First-principles data

transition-state theory on optB88-vdW//r2SCAN+rVV10 (no better than guessing on published processes) run on bare Cu(111) versus amorphous HfO2 with 6.7 OH per nm², initial uptake of methoxo(methyl)bis(methylcyclopentadienyl)hafnium after the inhibitor 3-hexyne (100 Pa; a layer with a one-molecule gap in each cell wherever it stays), precursor at 10 Pa (remark: r2SCAN+rVV10 missed its lab check on sticking probabilities; first steps on ideal surfaces, not a film's selectivity; one patch of a glass that a learned potential made; the limits are for a further step that takes 1 s or no time; this approach missed its lab check on selectivity; uptake on HfO2 may be too low) finished: log10 uptake-rate ratio, Cu(111) over HfO₂, at 150 °C (lower bound) = -10.3, log10 uptake-rate ratio, Cu(111) over HfO₂, at 250 °C (lower bound) = -9.7, log10 uptake-rate ratio, Cu(111) over HfO₂, at 350 °C (lower bound) = -6.5, orders of magnitude by which uptake on Cu(111) is faster than on HfO₂ at 150 °C, upper limit = -1.0, orders of magnitude by which uptake on Cu(111) is faster than on HfO₂ at 250 °C, upper limit = -0.9, orders of magnitude by which uptake on Cu(111) is faster than on HfO₂ at 350 °C, upper limit = -0.9
r²SCAN run on amorphous 3:1:2 indium-gallium-zinc oxide, O atom (bonded to 3 In and 1 Zn; 3.89 Å from the defect) at interstitial H (charge -1; as H on metal; nearest metals In at 1.7 Å, Zn at 2.4 Å, Zn at 2.4 Å, Zn at 2.5 Å and In at 2.8 Å) (remark: not checked against measurements; a learned potential made the glass; usually not the lowest form at this charge; without the cell's charged background, about 0.2 eV higher per unit of positive charge; with the core hole its sign may differ) finished: O 1s binding energy shift in the initial-state approximation, relative to the O mean in the pristine film = -0.08 eV, initial-state O 1s core-level binding energy shift relative to the same atom in the defect-free structure = 0.01 eV
ωB97X-D3(BJ) run on gaseous CuCl2⁻, singlet, anion of: copper dichloride finished: zero-point energy E_ZP = 0.055 eV
r2SCAN-D4//ωB97X-D3(BJ) run on gas-phase fragmentation of Mn(O₂CH) into atomic manganese and O₂CH (remark: not checked against measurements) finished: dissociation energy at 0 K = 4.03 eV
rev-vdW-DF2 on r2SCAN+rVV10 geometries run on one H2 molecule on free-standing monolayer 1H-WS2 with one S vacancy in the upper face (remark: r2SCAN+rVV10 missed its lab check on the few such cases measured; the molecule can also react with the sheet) finished: adsorption energy (in its physisorption well on the upper side, negative if bound) = -0.081 eV
DD-r2SCAN run on hexagonal lanthanum oxide (P-3m1, No. 164), oxygen–oxygen complex (Oᵢ–Oᵢ), most stable geometry for each charge state (remark: the pair may not be bound; not checked against measurements) finished: lowest eigenvalue of the elastic dipole tensor in charge state 0 (positive for lattice expansion) = 12.8 eV, middle principal value of the elastic dipole tensor P_ij at q = 0 (positive = expands the crystal) = 13.9 eV, highest principal component of the elastic dipole tensor, P_max (charge state 0, positive for expansion of the host) = 22.5 eV
scalar-relativistic r2SCAN run on pair of neutral H and Mn atoms in vacuum, for the lowest-energy unrestricted determinant found finished: twice the total spin projection (2S_z) at 0.05 Å = 4, twice the total spin projection (2S_z) at 0.07 Å = 4, twice the total spin projection (2S_z) at 0.1 Å = 4, twice the total spin projection (2S_z) at 0.125 Å = 4, twice the total spin projection (2S_z) at 0.15 Å = 4, twice the total spin projection (2S_z) at 0.2 Å = 4
r2SCAN-D4/SMD//B3LYP-D4 run on the aqueous cleavage of the Si-O bond of Si(OH)F2-OSiH3 (a cluster model of SiO2) by water, 3 further explicit waters, in pure water, associative path (remark: this method missed its lab check; in ωB97M-V/SMD it lies below a neighboring minimum, so is no barrier from that side) finished: relative Gibbs energy of TS2 (hydrogen transfer, 25 °C, separated reactants as zero) = 14.9 kJ/mol
r²SCAN run on amorphous form of InGaZnO₄, O atom (neighbours Zn at 2.04 Å (which has 4 O), In at 2.08 Å (4 O), In at 2.29 Å (6 O), In at 2.45 Å (5 O); 2.83 Å from the defect) at an O vacancy holding one H (charge +1; as H on metal; the missing O was bonded to 1 In and 2 Zn; nearest metals Zn at 2.0 Å, In at 2.1 Å, Zn at 2.3 Å, Ga at 2.8 Å and Ga at 3.0 Å) (remark: such values missed their lab check; a learned potential made the glass) finished: C_Q (e²qQ/h) of ¹⁷O = 3.15 MHz, η (EFG) = 0.64
RPBE-D3//r2SCAN+rVV10 run on AlMe2Cl adsorbed on hydroxylated monoclinic HfO2(-111), with 2.3 terminal OH and 2.3 bridging OH per nm², molecular adsorption, coverage 0.76 nm⁻² (remark: not checked against measurements; counts from the monomer, though the vapour can be largely dimers) finished: adsorption energy E_ads (negative = exothermic) = -1.95 eV
r²SCAN run on lithium tantalate (R3c, No. 161), LiNbO₃ structure, under uniaxial compressive stress along [10-10] finished: σ_true (compression positive) at compressive strain ε = 12% = 31.2 GPa, σ_true (compression positive) at compressive strain ε = 14% = 37.2 GPa, σ_true (compression positive) at compressive strain ε = 16% = 43.5 GPa
PBEsol + Landauer transport run on P substituting for Ru at the Σ3 (112)[1-10] symmetric tilt grain boundary in CsCl-type RuAl, 1.15 solutes per nm² of boundary (remark: the same calculation in r2SCAN missed its lab check on pure metals' clean boundaries; may not be converged) finished: ΔRA relative to the clean boundary = 0.319 fΩ m², area-specific resistance = 0.941 fΩ m², R̄ = 56.2 %, Landauer–Büttiker conductance per unit area = 0.5975 ×10¹⁵ S/m²